DFT results

r2SCAN+rVV10 run on 180° domain wall on the (010) plane of Pca2_1 HfO₂, reversed-tetragonal wall with in-register polar layers (Pbca locally), strained across P by 0% along a and -1.5% along b (remark: not checked against measurements) finished: DW motion barrier for a uniform one-step displacement of the whole wall, O confined to its cation tetrahedron = 625.0 mJ/m², critical field for rigid domain-wall motion at 0 K with oxygen remaining in its cation tetrahedron = 37 MV/cm, ΔP across the domain wall with O confined to its cation tetrahedron = 113.0 μC/cm2